Calculated properties

With r2SCAN+rVV10, we obtain for the band of the Si-O stretch of OH bonded to Si (mixed with the motion of the slab's own bonds; bend of OH bonded to Si; the higher in wavenumber of 2 such; 2 modes per cell) at the reacting site before the step O-MoCl4* + N2H4 → O-MoCl3(NHNH2)* + HCl (earlier: MoCl5 binds at O-H and loses Cl as HCl) on hydroxylated α-cristobalite SiO2(101) (single silanols, 4.9 OH/nm²) (1.6 nm² cell) a mean internuclear distance r of the bonds taking part in the stretch of 1.623 Å, a Cartesian interatomic force constant along the bond of 27.1 eV/Å² and a relative contribution of the named vibration to the band of 53 %.